GLLB-SC gives ordered Mg0.5Zn0.5Te (P-4m2, tetragonal) ((100) in-plane biaxial strain of +1%) a computed minimum direct energy gap of 2.504 eV.

DFT (r2SCAN) gives Sc2Ga3N5 (Imm2) a mass density of 4.887 g/cm^3, an average nearest-neighbor distance of 1.980 angstrom, a length of lattice vector a of 3.282 angstrom, a cell parameter along the b axis of 16.70 angstrom, a c-axis lattice parameter of 4.576 angstrom and a mean bond length between the Ga site and its 4 nearest neighbours of 1.969 angstrom.

r2SCAN+SOC gives ordered In0.2Al0.8Sb0.6As0.4 (R3m, rhombohedral) (constrained to the GaAl4Sb3As2 lattice) a computed band-gap energy of 0.80 eV.

DFT (r2SCAN) predicts that PbMg2S3 (P-3m1, trigonal) has a formation energy per atom of -1.29 eV/atom.